Simulation summary

| crystal | space group | system | theory | remark | result |
|---|---|---|---|---|---|
| Pd3S2 | R32 | (0001) surface, 10.3 Å film | TASK | - | mean density of states in a window of roughly ±0.2 eV centred on E_F 0.489 states/eV per atom |
| Mg2Cd3ZnS6 | P3m1, no. 156 | point defect Ag_{Cd} (site 1 of 3), 1 in every 12 substituted | r²SCAN | doubtful: the moment doesn't fit the electron count, so bands are partly filled on this k-mesh | net magnetic moment of the simulation cell (spin only) 0.780 μB; largest local magnetic moment (spin contribution) 0.168 μB |
| LaYAgAl | P4mm, no. 99 | (110) surface plane, thickness t = 10.1 Å | DFT-LDA | - | mean density of states in a window of roughly ±0.2 eV centred on E_F 0.982 states/eV per atom |
| Pd6NiAu2Sn6 | P3m1 | In substituting for Sn (site 4 of 6), 1 in 18 | PET-OMat-S (machine-learned potential) | - | substitutional energy -0.10 eV |
| ZrSiO4 | I41/amd | Na substituting for Si, 1 in 6 | DFT-LDA | - | net magnetic moment of the simulation cell (spin only) 3 μB; largest local magnetic moment (spin contribution) 0.794 μB |
| PdNi3Se6 | R3, no. 146 | neutral point defect V_{Ni} (site 2 of 3), 30-atom simulation cell | HSEsol | - | mean density of states in a window of roughly ±0.4 eV centred on E_F 0.429 states/eV per atom |
| Li6LaCeBi4 | C2/m, no. 12 | - | r²SCAN | - | largest local magnetic moment (spin contribution) 1.026 μB |
| Ti2PS2 | R-3m | sheet, 1 layer | DFT-LDA | - | mean density of states in a window of roughly ±0.2 eV centred on E_F 0.474 states/eV per atom |